First-principles data

Q: What does RPBE give for the vacancy-mediated jump of one Sb solute atom into an adjacent vacant Ru site in elemental ruthenium in P6_3/mmc (2.7 Å jump with fractional vector 1, 1, 0) (remark: not checked against measurements)?
A: The energy barrier is 0.81 eV.

Task: estimate the RPBE result for the vacancy-mediated jump of one In solute atom into an adjacent vacant Ta site in elemental tantalum in Im-3m (2.86 Å jump with fractional vector 0.5, 0.5, 0.5) (remark: not checked against measurements).
Answer: energy barrier 0.64 eV

Q: What does RPBE give for the migration of a lattice Si atom into a neighboring V_Si site in hafnium disilicide in Cmcm (2.58 Å jump with fractional vector -0.5, 0, -0.5, from the 4c Si site whose nearest neighbor is Si at 2.58 Å to an equivalent one) (remark: not checked against measurements)?
A: The energy barrier is 0.70 eV.

Q: What does RPBE give for the vacancy-mediated jump of one Mo solute atom into an adjacent vacant Ir site in iridium in Fm-3m (2.72 Å jump with fractional vector 0, 0.5, 0.5) (remark: not checked against measurements; not relaxed in its magnetic state)?
A: The energy barrier is 2.70 eV.